DFT-r2SCAN gives Y3Ir2Au (P4/mmm, no. 123) a resistivity at 300 K of 13.1 μΩ cm. DFT-PBEsol predicts that TiNbSi4 (F222, no. 22) has a resistivity at 300 K of 11.4 μΩ cm. DFT-PBEsol predicts that Zr3PdCu2Al3 (P-62m) has a resistivity at 300 K of 51.7 μΩ cm. DFT-PBEsol predicts that SrPdCd4 (P-6m2, no. 187) (in the SrPdAg4 lattice) has a resistivity at 300 K of 14.3 μΩ cm. DFT-r2SCAN gives SrRhAl6 (P4/mmm, no. 123) a resistivity at 300 K of 14.1 μΩ cm. DFT-r2SCAN predicts that TaW2Si6 (C222, no. 21) has a resistivity at 300 K of 39.3 μΩ cm. DFT-PBEsol gives YZr2N3 (P-3m1, no. 164) a resistivity at 300 K of 15.5 μΩ cm. DFT-r2SCAN gives HfW3 (P4/mmm, no. 123) (in the HfNb3 lattice) a resistivity at 300 K of 19.4 μΩ cm.